According to MACE-MPA-0 (machine-learned potential), HfOS (P213, #198) has a polycrystalline longitudinal sound velocity of 5.131 km/s, a polycrystalline transverse sound velocity of 2.708 km/s and a θ_D^el of 363.1 K.
At the SevenNet-0 (machine-learned potential) level, NiPtSi (F-43m, #216) shows a polycrystalline longitudinal sound velocity of 4.485 km/s, a polycrystalline transverse sound velocity of 1.586 km/s and a θ_D^el of 221.4 K.
At the EAM (force field) level, face-centered cubic Cu shows a polycrystalline longitudinal sound velocity of 4.752 km/s, a polycrystalline transverse sound velocity of 2.316 km/s and a θ_D^el of 340.2 K. In experiments on it, the longitudinal speed of sound is 5010 m/s (298 K, rolled), the transverse speed of sound is 2250 m/s (polycrystal, ultrasonic) and the Debye temperature is 344 K (fcc).
At the GGA-PBE level, ZrCrN2 (P4/mmm, #123) shows a polycrystalline longitudinal sound velocity of 8.044 km/s, a polycrystalline transverse sound velocity of 4.747 km/s and a θ_D^el of 706.3 K.
At the SevenNet-l3i5 (machine-learned potential) level, CdSe (Fm-3m, #225) shows a polycrystalline longitudinal sound velocity of 3.881 km/s, a polycrystalline transverse sound velocity of 2.014 km/s and a θ_D^el of 233.4 K. Measurements on CdSe (P63mc) find a longitudinal speed of sound of 3.86 km/s (300 K), a transverse speed of sound of 1.54 km/s (single crystal, 300 K, piezoelectrically active shear mode) and a Debye temperature of 181.7 K (at 0 K).
According to SevenNet-l3i5 (machine-learned potential), MoTeBr (F-43m, #216) has a polycrystalline longitudinal sound velocity of 3.183 km/s, a polycrystalline transverse sound velocity of 1.558 km/s and a θ_D^el of 175.7 K.
At the GGA-PBEsol level, CaB6 (Pm-3m, #221) shows a polycrystalline longitudinal sound velocity of 10.33 km/s, a polycrystalline transverse sound velocity of 5.820 km/s and a θ_D^el of 893.4 K. In the lab, CaB6 (Pm-3m) shows a Debye temperature of 1085 K.
At the GGA-PBEsol level, Al3PAs2 (Imm2) shows a polycrystalline longitudinal sound velocity of 6.347 km/s, a polycrystalline transverse sound velocity of 3.554 km/s and a θ_D^el of 419.9 K.
According to PET-OMat-S (machine-learned potential), AuCu3-type Pd3Sc has a polycrystalline longitudinal sound velocity of 4.725 km/s, a polycrystalline transverse sound velocity of 2.343 km/s and a θ_D^el of 310.2 K.
At the MACE-MPA-0 (machine-learned potential) level, Sr2PbHfO6 (Fm-3m) shows a polycrystalline longitudinal sound velocity of 5.754 km/s, a polycrystalline transverse sound velocity of 3.187 km/s and a θ_D^el of 429.9 K.
According to CHGNet 0.3.0 (machine-learned potential), L12 Ag3Au (Pm-3m, #221) (in the MgAg3 lattice) has a polycrystalline longitudinal sound velocity of 2.916 km/s, a polycrystalline transverse sound velocity of 1.189 km/s and a θ_D^el of 152.5 K.
According to GGA-PBE, PbLiH3 (Pm-3m, #221) (in the LiBaH3 lattice) has a polycrystalline longitudinal sound velocity of 3.140 km/s, a polycrystalline transverse sound velocity of 1.995 km/s and a θ_D^el of 277.1 K.
At the PET-OMat-S (machine-learned potential) level, TlCaF3 (Pm-3m) shows a polycrystalline longitudinal sound velocity of 3.873 km/s, a polycrystalline transverse sound velocity of 2.085 km/s and a θ_D^el of 262.7 K.
According to EAM (force field), PtAg3 (Pm-3m) has a polycrystalline longitudinal sound velocity of 3.849 km/s, a polycrystalline transverse sound velocity of 1.809 km/s and a θ_D^el of 240.9 K.
According to PW91, PbCa3S (Pm-3m, #221) (under an applied pressure of 1 GPa) (remark: doubtful: differences from other cells or methods may come from unequal k-meshes, smearings or other settings) has a polycrystalline longitudinal sound velocity of 4.442 km/s, a polycrystalline transverse sound velocity of 2.657 km/s and a θ_D^el of 282.9 K.
According to PBE+D3, zinc blende SiC has a polycrystalline longitudinal sound velocity of 12.14 km/s, a polycrystalline transverse sound velocity of 7.712 km/s and a θ_D^el of 1157 K. Measurements on it find a longitudinal speed of sound of 11.2 km/s (cubic) and a Debye temperature of 1200 K (3C, quoted as acoustic-phonon Debye temperature, approximate). Measurements on SiC (phase not stated) find a transverse speed of sound of 7600 m/s (ceramic, 1.8% porosity).
According to PET-OMAD-S (machine-learned potential), InAgRb2Br6 (Fm-3m, #225) has a polycrystalline longitudinal sound velocity of 3.017 km/s, a polycrystalline transverse sound velocity of 1.518 km/s and a θ_D^el of 159.6 K.
According to GFN1-xTB (tight binding), fcc Ir (Fm-3m) has a polycrystalline longitudinal sound velocity of 4.127 km/s, a polycrystalline transverse sound velocity of 2.264 km/s and a θ_D^el of 303.2 K. When it is measured, the longitudinal speed of sound is 5285 m/s (polycrystal, 293 K), the transverse speed of sound is 3042 m/s (polycrystal, 293 K) and the Debye temperature is 430 K (fcc).
At the EAM (force field) level, beta-Co shows a polycrystalline longitudinal sound velocity of 5.391 km/s, a polycrystalline transverse sound velocity of 2.609 km/s and a θ_D^el of 390.4 K. As measured, it has a Debye temperature of 410 K (cubic). As measured, Co (P63/mmc) has a longitudinal speed of sound of 5.88 km/s (293 K) and a transverse speed of sound of 3000 m/s.
According to SevenNet-0 (machine-learned potential), Ga2AlAs3 (C2221) has a polycrystalline longitudinal sound velocity of 4.663 km/s, a polycrystalline transverse sound velocity of 2.508 km/s and a θ_D^el of 290.2 K.
At the GGA-PBE level, TaVO4 (Cmmm, #65) (in the CrTaO4 lattice) shows a polycrystalline longitudinal sound velocity of 6.793 km/s, a polycrystalline transverse sound velocity of 3.433 km/s and a θ_D^el of 513.8 K.
According to PET-OMAD-S (machine-learned potential), Ba-I has a polycrystalline longitudinal sound velocity of 1.932 km/s, a polycrystalline transverse sound velocity of 1.179 km/s and a θ_D^el of 99.95 K. Experiment gives it a longitudinal speed of sound of 2080 m/s (295 K), a transverse speed of sound of 1160 m/s (295 K) and a Debye temperature of 111 K (calorimetric).
According to GGA-PBEsol, Sc3BTl (Pm-3m, #221) (remark: doubtful: differences from other cells or methods may come from unequal k-meshes, smearings or other settings) has a polycrystalline longitudinal sound velocity of 5.238 km/s, a polycrystalline transverse sound velocity of 3.163 km/s and a θ_D^el of 384.6 K.
According to rev-vdW-DF2, SnSe (P63/mmc, #194) has a polycrystalline longitudinal sound velocity of 3.538 km/s, a polycrystalline transverse sound velocity of 1.884 km/s and a θ_D^el of 207.1 K. In experiments on SnSe (Pnma), the transverse speed of sound is 1250 m/s (ultrasonic pulse echo) and the Debye temperature is 142 K (300 K, from elastic constants, derived from sound speeds along b, ultrasonic pulse-echo). In experiments on SnSe (α, Pnma), the longitudinal speed of sound is 2717 m/s, or 2.717 km/s.